[binary-encounter-Bethe (BEB) theory on Hartree-Fock orbitals with an ωB97M-V threshold] gaseous CF3C≡CF, name: tetrafluoropropyne (remark: not checked against measurements): total ionization cross section at an incident electron energy of 12 eV = 0.0170 Å², total ionization cross section at an incident electron energy of 15 eV = 0.484 Å², total ionization cross section at an incident electron energy of 20 eV = 1.29 Å², total ionization cross section at an incident electron energy of 30 eV = 3.53 Å², total ionization cross section at an incident electron energy of 50 eV = 6.32 Å², total ionization cross section at an incident electron energy of 70 eV = 7.52 Å²
[binary-encounter-Bethe (BEB) theory on Hartree-Fock orbitals with an ωB97M-V threshold] gaseous SF2Cl, name: chlorodifluorosulfur (remark: not checked against measurements): total ionization cross section at an incident electron energy of 12 eV = 0.0999 Å², total ionization cross section at an incident electron energy of 15 eV = 0.681 Å², total ionization cross section at an incident electron energy of 20 eV = 1.97 Å², total ionization cross section at an incident electron energy of 30 eV = 4.33 Å², total ionization cross section at an incident electron energy of 50 eV = 6.69 Å², total ionization cross section at an incident electron energy of 70 eV = 7.46 Å²